InGa3O6 (Cm) / GFN1-xTB (tight binding) / atomic volume: 13 Å³/atom
monoclinic niobium zirconium titanium silicide (NbZr₂TiSi₄) (Pm) / SevenNet-0 (machine-learned potential) / atomic volume: 17 Å³/atom
monoclinic hafnium titanium vanadium sulfide (HfTi₂VS₈) (P2/m) / SevenNet-0 (machine-learned potential) / atomic volume: 19 Å³/atom
trigonal ordered Cd₀.₅Zn₀.₅Te (P3m1), -3% uniaxial strain along [11-20] / rev-vdW-DF2 / atomic volume: 32 Å³/atom